Computed values

RPBE//rev-vdW-DF2 predicts that the reaction (CH3)3CNH2* + O* → CH3C(CH2)(CH3)NH2* + OH* on W(110) has an activation energy Ea (reference: reactants adsorbed separately) of 1.70 eV.
hybrid DFT (HSE06) gives oxygen vacancy near the interface of (0001)-oriented GaN with Al2O3 (interface 2, GaN (000-1) (N face)/amorphous Al2O3, d = 3.2 Å into the Al2O3, site bonded to 3 Al atoms) (remark: one site in one model; the glass itself may hold the carrier; this method missed its lab check) a Franck–Condon (vertical) charge transition level, +1 → 0, above the GaN valence band edge of 3.95 eV, an energy gained by relaxing the defect in charge state 0 from the geometry of charge state +1 of 0.82 eV, a Franck–Condon (vertical) charge transition level, 0 → +1, above the GaN valence band edge of 1.80 eV, an energy gained by relaxing the defect in charge state +1 from the geometry of charge state 0 of 1.33 eV and an offset ΔQ of the potential energy minima in the configuration coordinate diagram, +1/0 of 2.4 amu^½ Å.
r2SCAN+rVV10 gives cluster of 6 Ta atoms on Mo(110) (most stable of the structures adsorbed flat) a minimum Ta-Ta interatomic distance in the cluster of 2.72 Å, a shortest bond length to surface Mo of 2.52 Å, a sum of the Bader charges of the cluster atoms of 0.79 e, a Hirshfeld-partitioned net spin moment on the supported cluster of 1.0 μ_B and a cluster–support adhesion energy, E_adh (gas-phase cluster fixed in the adsorbed geometry as reference, positive for binding) of 27.09 eV.
DFT (r2SCAN) gives O-site F next to O-site N (FO–NO) in IGZO (InGaZnO4) (No. 10) (Ga and Zn ordered in rows, charge 0, on the O site with 2 Ga at 1.88 to 2.15 Å and 2 Zn at 1.97 Å and the O site with 2 Ga at 1.89 to 1.90 Å and 2 Zn at 1.99 to 2.34 Å, atom: N with 2 Ga at 1.86 to 1.90 Å and 2 Zn at 1.96 to 2.02 Å, part of the defect) a ground-state q_Bader(N) of -1.55 e.